PBEsol (partly with r²SCAN force constants) + T-matrix predicts that Si on C's site in C (Fd-3m) (neutral) (remark: not checked against measurements) has a resonant frequency of phonon–defect scattering of 13 THz.
r²SCAN+rVV10 predicts that P21/c ZrO$_{2}$ with 6.25% of the cations replaced by Mg, charge-balanced by O vacancies at 3.12% site concentration (coherent with the (001) plane of the polar phase at -2% biaxial strain, in its own most stable orientation, one SQS supercell (Zr$_{30}$Mg$_{2}$O$_{62}$)) (remark: not checked against measurements) has a shortest edge length of the pseudo-cubic unit cell of 4.966 Å, an intermediate pseudo-cubic cell parameter of 5.134 Å and a longest pseudocubic lattice parameter of 5.383 Å.
RPBE//rev-vdW-DF2 gives *CH$_{3}$I → *CH$_{3}$ + *I over W(110) a barrier height from the adsorbed reactant to the transition state of 0.36 eV and an E$_{TS}$ − E(gas-phase reactant) of -0.17 eV.
transition-state theory on optB88-vdW//r²SCAN+rVV10 (no better than guessing on published processes) predicts that the initial uptake of RuO4 after the inhibitor ethanol (100 Pa; a layer with a one-molecule gap in each cell wherever it stays) on clean TiN(100) versus NH$_{2}$/NH-terminated amorphous Si$_{3}$N$_{4}$ (4.3 and 4.3 nm⁻², respectively) (at 10 Pa precursor) (remark: r2SCAN+rVV10 missed its lab check on sticking probabilities; first steps on ideal surfaces, not a film's selectivity; one patch of a glass that a learned potential made; the slab has a lower form; this approach missed its lab check on selectivity; uptake on Si3N4 is rough; uptake on TiN(100) is rough) has a log10(rate on TiN(100) / rate on Si$_{3}$N$_{4}$) at 150 °C of 7.9 and a log10(rate on TiN(100) / rate on Si$_{3}$N$_{4}$) at 250 °C of 7.3.
transition-state theory on HSE06-D3(BJ)//r²SCAN+rVV10 gives the reaction O-H* + HfCl4 → O-HfCl3* + HCl on amorphous Ta$_{2}$O$_{5}$ with 4.7 OH/nm² (10 Pa gas pressure, 1.27 nm² cell) (remark: r2SCAN+rVV10 missed its lab check on sticking probabilities; a lower path may exist; one patch of a glass that a learned potential made; other bonds change too; the slab has a lower form; with estimated vibrations) a base-10 logarithm of the per-site net rate in s⁻¹ at 150 °C, assuming no competing reactions of 4.1, a base-10 logarithm of the per-site net rate in s⁻¹ at 250 °C, assuming no competing reactions of 4.1, a base-10 logarithm of the per-site net rate in s⁻¹ at 350 °C, assuming no competing reactions of 4.1 and a base-10 logarithm of the per-site net rate in s⁻¹ at 450 °C, assuming no competing reactions of 4.0.
optB88-vdW//rev-vdW-DF2 predicts that Al(CH3) adsorbed on Mo(321) (remark: the same calculation in rev-vdW-DF2 missed its lab check) has a formation energy, ΔE$_{form}$, using solid Al, CH$_{4}$ gas and H$_{2}$ gas as references of -1.18 eV.
DD-PBE0 on HSE06 geometries gives a substitutional iron impurity at the tin site in rutile tin dioxide (charge -1, spin 5/2, about D2h symmetry) a net unpaired spin on all iron atoms combined of 4.34 electrons, a net unpaired spin on all oxygen atoms combined of 0.63 electrons and a net unpaired spin on all tin atoms combined of 0.03 electrons.
r²SCAN-D4//ωB97X-D3(BJ) predicts that the formation of RuOF$_{3}$ and CH$_{3}$F from RuOF$_{4}$ and CH$_{3}$ via gas-phase abstraction (remark: the same calculation in ωB97M-V missed its lab check on transition metals' reaction enthalpies) has a Δ$_{r}$H(298 K) of -117.5 kJ mol⁻¹.
B2GP-PLYP-D3(BJ)//ωB97X-D3(BJ) predicts that gaseous Ti(OMe)2 (name: dimethoxotitanium) (remark: not checked against measurements) has a vertical IP of 6.50 eV and an adiabatic ionization energy (AIE) of 6.34 eV.
rev-vdW-DF2 gives SiI3CH2CHCH2 adsorbed on Si-terminated MnP-type RhSi(011) (axes b < a < c) (remark: this method missed its lab check) an E$_{ads}$ (negative if bound) of -1.49 eV and a formation energy ΔE$_{f}$ with respect to gaseous CH$_{4}$, SiH$_{4}$, HI and H$_{2}$ of -0.68 eV.
collision-limit rate theory on CCSD(T)//ωB97X-D3(BJ) gives the gas-phase formation of MoHI$_{3}$ and BH$_{2}$I from MoI$_{4}$ and BH$_{3}$ via ligand exchange (remark: not checked against measurements; no saddle was found, and the real rate may be far lower) a log10 of an upper bound on the high-pressure-limit rate coefficient in cm³ molecule⁻¹ s⁻¹ at 100 °C of -15.5, a log10 of an upper bound on the high-pressure-limit rate coefficient in cm³ molecule⁻¹ s⁻¹ at 200 °C of -13.7, a log10 of an upper bound on the high-pressure-limit rate coefficient in cm³ molecule⁻¹ s⁻¹ at 300 °C of -12.5 and a log10 of an upper bound on the high-pressure-limit rate coefficient in cm³ molecule⁻¹ s⁻¹ at 400 °C of -11.6.
HSE06 gives the Σ33 (714)[11-2] symmetric tilt grain boundary in diamond-cubic Si (remark: from thin grains and few k-points, so it can be tenths of an eV off; may depend on the cell's size) a computed electronic band gap of 1.42 eV, a highest occupied level relative to the bulk valence band maximum of -0.04 eV and an E$_{LUL}$ − E$_{CBM}$,bulk of 0.25 eV.
r²SCAN+rVV10 gives initially bare cubic TaN(100), after adsorbing 1.3 Cl per nm² (0.77 nm² cell) (remark: the starting surface has a lower form) a mean Bader charge before modification of surface Ta bonded to 1 Cl of the added atoms of 1.90 e, a mean Bader charge of surface Ta bonded to 1 added Cl, after modification of 2.13 e, an avg. Ta-N back bond length, surface before modification, intact bonds, surface Ta with 1 added Cl of 2.189 Å and an average length of the unbroken Ta–N back bonds after surface modification, for surface Ta atoms with 1 added Cl attached of 2.224 Å.
LAK on r²SCAN geometries predicts that the 48 In atoms in amorphous In-Ga-O with In:Ga = 2:1 (quenched, defect-free, sample ID 1) (remark: such values missed their lab check, which had only other elements; a learned potential made the glass) has an avg. ¹¹⁵In QCC magnitude (C_Q, all sites) of 195 MHz, an average absolute ¹¹⁵In NQCC (C_Q) across the 18 sites bonded to 5 O atoms of 208 MHz and an average absolute ¹¹⁵In NQCC (C_Q) across the 27 sites bonded to 6 O atoms of 185 MHz.
DD-PBE0 + transition-state theory with r²SCAN prefactors predicts that V_O defect in amorphous In-Zn oxide, In/Zn = 1/3 (averaged over samples) (remark: a learned potential made the glass; not checked against measurements) has a log10(D [cm²/s]) (q = +2, T = 100 °C) of -18.5, a log10(D [cm²/s]) (q = +2, T = 200 °C) of -14.9, a log10(D [cm²/s]) (q = +2, T = 300 °C) of -12.5 and a log10(D [cm²/s]) (q = +2, T = 400 °C) of -10.9.
ωB97M-V without VV10//ωB97X-D3(BJ) gives gaseous SnH3(NHMe) (name: trihydrido(methylamido)tin) a dipole moment of 0.77 D.
RPBE ΔSCF on r²SCAN+rVV10 geometries gives a surface Ni atom (bonded to H and 4 Si, and to Al of the adsorbate; 0.2 Å above the adsorbate-free surface's top heavy atom) beside reacted AlMe3 (split into C2H6Al (on Ni and Si) and CH3 (on Si)) on clean (010) face of orthorhombic NiSi (Pnma, shortest axis b) (coverage 0.89 × 10¹⁴ cm⁻²) (remark: its lab check passed, but had no case like this; the thin slab distorts; the surface is metastable, as it has a lower form; its calibration, in a metal, may not carry over; other products may be lower) a Ni 2p3/2 binding energy (referenced to the Fermi level, calibrated to one measured line) of 853.29 eV.
ωB97M-V/C-PCM//B3LYP-D4 predicts that the aqueous cleavage of the Si-N bond of SiH-NH at a corner of the cage Si4(NH)6, whose other corners bear H (a cluster model of silicon nitride) by water (3 further explicit waters, in pure water, a second alternative to the lowest path found, associative path) (remark: this method missed its lab check; ωB97M-V's Si-N barriers are far below those from measured etch rates) has a Gibbs free energy of activation ΔG‡ at 25 °C for the greatest climb from the reactants or any previously reached minimum of 85.8 kJ mol⁻¹.
r²SCAN + a Boltzmann size-effect model gives ZrSi2-type hafnium disilicide ((001)-oriented single crystal, current direction [100], completely diffuse boundary scattering at the surfaces) (remark: not checked against measurements; its bulk resistivity comes from a calculation that missed its lab check) a 295 K resistivity of a 5 nm-thick film of 40.1 micro-ohm cm, a 295 K resistivity of a 10 nm-thick film of 27.9 micro-ohm cm and a 295 K resistivity of a 20 nm-thick film of 21.0 micro-ohm cm.
LAK on r²SCAN geometries gives a Zn atom (bonded to 4 O and 1 H; to 4 O without the defect; 2.19 Å from the defect) at interstitial H (charge -1; as H on metal; nearest metals In at 1.8 Å, Zn at 2.2 Å, Zn at 2.9 Å, Zn at 2.9 Å and Ga at 3.1 Å) in amorphous In-Ga-Zn oxide (In:Ga:Zn = 1:3:2) (remark: such values missed their lab check; a learned potential made the glass; usually not the lowest form at this charge; includes a lasting rearrangement of the glass) a ⁶⁷Zn quadrupolar coupling constant C_Q of 40.5 MHz.
PBE0-D3(BJ)//ωB97X-D3(BJ) predicts that the gas-phase ion-pair formation e⁻ + n-C4F9 → CF3CF2CF2CF⁺ (rearranged) + F⁻ + e⁻ (parent molecule: nonafluorobutyl radical) (remark: not checked against measurements) has a thermochemical reaction threshold ΔE(0 K) of 10.85 eV.
HSE06-D3(BJ)//r²SCAN+rVV10 predicts that the reaction Hf(CH3)4* → Hf vacancy + Hf(CH3)4(g) at a top Hf atom (originally bonded to 4 O and 3 Cl) on chlorinated monoclinic HfO2(-111), with 9.2 Cl per nm² (1.31 nm² cell) (remark: not checked against measurements; includes the strain of a crowded layer; may include a rearrangement of the surface) has an etch product desorption energy of 1.68 eV.
DD-PBE0 on r²SCAN geometries gives an extra Ir atom in hydrogenated amorphous silicon carbonitride (SiCN:H) with 39% H (mean over cells' lowest sites) (remark: not checked against measurements; the glass is a bond-switching model) a (3+/+) level relative to the valence band maximum of 0.69 eV, a (+/0) level relative to the valence band maximum of 2.85 eV and an acceptor ionization energy (0/−) of 3.16 eV.
r²SCAN+rVV10 predicts that Cl-covered Ir(111) at a coverage of 1.3 Cl atoms/nm², starting from the clean surface (lateral cell area of 0.76 nm²) has a broken back-bond count per simulation cell of 0.0.
ωB97M-V//ωB97X-D3(BJ) gives gaseous BMe3(NMe3) (name: trimethyl(trimethylamine)boron) a weight of C-centered 2p orbitals in the vertical-ionization hole orbital of 63 %, a weight of B-centered 2p orbitals in the vertical-ionization hole orbital of 18 %, a weight of H-centered 1s orbitals in the vertical-ionization hole orbital of 13 %, a weight of C-centered 2s orbitals in the vertical-ionization hole orbital of 4 % and an RMS radius of the orbital vacated by vertical ionization of 1.8 Å.
PBEsol ΔSCF on HSE06 geometries gives an O atom (bonded to 3 Al at 1.76 to 1.93 Å; 4.4 Å from the defect's centre; 1.4 Å into the amorphous Al2O3 from the interface at the N face (000-1) of Al0.25Ga0.75N) at an O vacancy (charge +2; 1.1 Å into the amorphous Al2O3 from the interface at the N face (000-1) of Al0.25Ga0.75N) in a stack of Al$_{2}$O$_{3}$ film on the Al$_{0.25}$Ga$_{0.75}$N(0001) substrate (remark: atoms' shifts narrowly missed their lab check; one small model of the interface; the glass has partly ordered; includes a wider rearrangement of the stack) a screening part of the defect-induced O 1s core-level shift (same atom, with vs. without the defect) of 0.13 eV.
r²SCAN+rVV10 gives pseudomorphic Rh on Ag(111) a biaxial misfit strain relative to the film's own fcc (111) plane (tensile positive) of 7.6 %.
r²SCAN on r²SCAN+rVV10 geometries predicts that a surface Si atom (bonded to O and 2 C, and to F of the adsorbate; 1.5 Å below the adsorbate-free surface's top heavy atom) beside reacted F2 (split into F (on Si) and CH3F (with CH3 from the slab, with no bond to the surface)) on TMS-functionalized α-cristobalite SiO$_{2}$(101) with 2.4 O-TMS and 2.4 OH per nm² (coverage 0.61 × 10¹⁴ cm⁻²) (remark: one of several forms of this termination; other products may be lower) has a ground-state Bader charge of Si of 3.01 e and a Bader charge on Si in the core-hole state, including the charge of the hole of 2.54 e.
r²SCAN+rVV10 gives one He atom in a-AlN (most stable site in a single supercell, center 2.09 Å from the nearest unperturbed host atom, shortest guest–host distance d(He–Al) = 2.13 Å) (remark: not checked against measurements; a learned potential made the glass) a dissolution energy (referenced to the free gas, negative if favorable) of 0.65 eV and an E$_{sol}$(with ZPE) − E$_{sol}$(without ZPE) of 0.07 eV.
non-spin-polarized r²SCAN+rVV10//rev-vdW-DF2 predicts that the reaction Al(CH3)ClF* → Al(CH3)F* + Cl* on γ-TiAl(110) (remark: the same calculation in rev-vdW-DF2 missed its lab check; these minima needn't be the lowest) has a forward barrier height from the neighboring reactant-side minimum to the saddle point of 0.303 eV and a reverse activation energy relative to the adjacent product-side local minimum of 0.050 eV.
rev-vdW-DF2 gives solid Fe2(C4H14NSi2)4 (C4H14NSi2 has SMILES C[SiH](C)[N-][SiH](C)C) (molecular solid, space group: P$\bar{1}$, formula units per primitive cell: 1) (remark: the crystal's bond lengths may be wrong, to judge by measurements) a crystal density of 1.247 g/cm3.
r2SCAN predicts that polar o-ZrO$_{2}$ co-doped on the cation sublattice with In (3.12%) and Ta (3.12%) (fully relaxed, single Zr$_{30}$InTaO$_{64}$ SQS) (remark: not checked against measurements) has an average high-frequency dielectric constant ε$_{∞}$ of 5.04.